r2SCAN+rVV10 gives 1L-PbFI/1L-SnS2 an interlayer binding energy of 10.7 meV/Å^2, an interlayer distance d of 3.58 Å and an interfacial dipole step ΔV of -0.0183 eV. r2SCAN+rVV10 gives 1L-SnS/1L-MoSi2N4 an interlayer binding energy of 17.7 meV/Å^2, an interlayer distance d of 3.43 Å and an interfacial dipole step ΔV of 0.215 eV. r2SCAN+rVV10 predicts that 1L-SnSb2Te4/1L-Sb2Te3 has an interlayer binding energy of 15.4 meV/Å^2, an interlayer distance d of 3.56 Å and an interfacial dipole step ΔV of -0.0273 eV. r2SCAN+rVV10 gives 1L-MoSeS/1L-MoTe2 an interlayer binding energy of 17.4 meV/Å^2, an interlayer distance d of 3.62 Å and an interfacial dipole step ΔV of 0.127 eV. r2SCAN+rVV10 predicts that 1L-Sb2Te3/1L-In2Se3-tet has an interlayer binding energy of 13.8 meV/Å^2, an interlayer distance d of 3.52 Å and an interfacial dipole step ΔV of -0.128 eV. r2SCAN+rVV10 gives 1L-phosphorene/1L-In2Se3-tet an interlayer binding energy of 15.0 meV/Å^2, an interlayer distance d of 3.49 Å and an interfacial dipole step ΔV of 0.0536 eV. r2SCAN+rVV10 gives 1L-ZrSeS/1L-MoSe2 an interlayer binding energy of 15.4 meV/Å^2, an interlayer distance d of 3.40 Å and an interfacial dipole step ΔV of 0.0649 eV. r2SCAN+rVV10 predicts that 1L-WTeS/1L-Mo0.75W0.25S2 has an interlayer binding energy of 17.9 meV/Å^2, an interlayer distance d of 3.37 Å and an interfacial dipole step ΔV of 0.0210 eV.